Simulation summary

Q: What does r2SCAN meta-GGA give for F-43m GaAs containing 6.9×10²⁰ cm⁻³ of Mn_Ga defects (3.12% of Ga sites) (ordered neutral dopants, r2SCAN lattice parameters of the pristine host, site symmetry -43m, spin-orbit coupling neglected) (remark: not checked against measurements; the Fermi level is uncertain)?
A: The Fermi level position below the valence band maximum is 0.130 eV and the EC − EF is 1.039 eV.

Task: estimate the LAK on r²SCAN geometries result for beryllium-doped InAlP₂ (P-4m2) containing 3.4×10²⁰ cm⁻³ of substitutional Be_In (3.12% of that sublattice) (ordered alloy, periodic dopants in charge state q = 0, undoped lattice parameters from r2SCAN, w/o SOC) (remark: not checked against measurements).
Answer: E_VBM − EF (pristine host, rigid bands, equal hole concentration) 0.142 eV and rigid-band density of states at the Fermi level of the undoped host at the same hole concentration 4.5e+21 per eV per cm³

Task: estimate the TASK on r²SCAN geometries result for F-43m AlP with [Zn_Al] = 1.5×10²¹ cm⁻³ (6.25% of Al sites) (neutral dopants in a periodic supercell, undoped r2SCAN lattice parameters, without SOC) (remark: not checked against measurements).
Answer: Fermi level position below the valence band maximum 0.176 eV and EC − EF 2.603 eV

Task: estimate the LAK on r²SCAN geometries result for GaSb (F-43m) with Mg on 6.25% of the Ga sites (1.1×10²¹ cm⁻³) (periodic array of neutral dopants, at the undoped r2SCAN+rVV10 lattice, no spin-orbit coupling) (remark: not checked against measurements).
Answer: valence band maximum relative to the Fermi level in the undoped crystal with the same hole density and a uniform neutralising background 0.387 eV

Task: estimate the LAK on r²SCAN geometries result for silicon-doped GaAlAs₂ (P-4m2) containing 6.8×10²⁰ cm⁻³ of substitutional Si_As (3.12% of that sublattice) (ordered alloy, periodic dopants in charge state q = 0, undoped lattice parameters from r2SCAN, w/o SOC) (remark: not checked against measurements).
Answer: E_VBM − EF (pristine host, rigid bands, equal hole concentration) 0.185 eV and rigid-band density of states at the Fermi level of the undoped host at the same hole concentration 5.9e+21 per eV per cm³

Task: estimate the TASK on r²SCAN+rVV10 geometries result for S-site-doped 2H-WS₂ (P63/mmc) with an atomic ratio Sb/(S + Sb) of 2.08% (7.7×10²⁰ cm⁻³) (bulk layered host at its undoped r2SCAN+rVV10 lattice constants, regularly spaced neutral dopants, without spin-orbit effects) (remark: not checked against measurements).
Answer: valence band maximum relative to the Fermi level in the undoped crystal with the same hole density and a uniform neutralising background 0.440 eV

Task: estimate the TASK on r²SCAN geometries result for F-43m AlSb containing 2.7×10²⁰ cm⁻³ of Be_Al defects (1.56% of Al sites) (periodic doping, neutral charge state, lattice vectors held at pristine r2SCAN+rVV10 values, SOC off) (remark: not checked against measurements).
Answer: valence band maximum relative to the Fermi level in the undoped crystal with the same hole density and a uniform neutralising background 0.115 eV

Q: What does r2SCAN meta-GGA give for F-43m ZnTe containing 2.8×10²⁰ cm⁻³ of Sb_Te defects (1.56% of Te sites) (periodic doping, neutral charge state, lattice vectors held at pristine r2SCAN+rVV10 values, SOC off) (remark: not checked against measurements)?
A: The valence band maximum relative to the Fermi level in the undoped crystal with the same hole density and a uniform neutralising background is 0.102 eV.

Q: What does TASK on r²SCAN geometries give for F-43m InSb containing 2.3×10²⁰ cm⁻³ of Mg_In defects (1.56% of In sites) (periodic doping, neutral charge state, lattice vectors held at pristine r2SCAN+rVV10 values, SOC off) (remark: not checked against measurements)?
A: The Fermi level position below the valence band maximum is 0.131 eV and the EC − EF is 0.571 eV.

Q: What does TASK on r²SCAN geometries give for AlSb (F-43m) with Mg on 6.25% of the Al sites (1.1×10²¹ cm⁻³) (periodic array of neutral dopants, at the undoped r2SCAN+rVV10 lattice, no spin-orbit coupling) (remark: not checked against measurements)?
A: The Fermi level position below the valence band maximum is 0.247 eV and the EC − EF is 2.313 eV.

Task: estimate the HSE06 on r²SCAN geometries result for cubic BN (F-43m) with Be/(Be+B) = 6.25% (5.3×10²¹ cm⁻³) (neutral dopants in a periodic supercell, undoped r2SCAN lattice parameters, without SOC) (remark: not checked against measurements; the Fermi level is uncertain).
Answer: Fermi level position below the valence band maximum 0.495 eV and EC − EF 6.131 eV

Q: What does r²SCAN on r²SCAN+rVV10 geometries give for MoTe₂ (2H polytype, P63/mmc) containing 4.1×10²⁰ V atoms per cm³ on 3.12% of its Mo lattice sites (bulk layered host at its undoped r2SCAN+rVV10 lattice constants, regularly spaced neutral dopants, without spin-orbit effects) (remark: not checked against measurements)?
A: The E_VBM − EF (pristine host, rigid bands, equal hole concentration) is 0.121 eV and the rigid-band density of states at the Fermi level of the undoped host at the same hole concentration is 7.3e+21 per eV per cm³.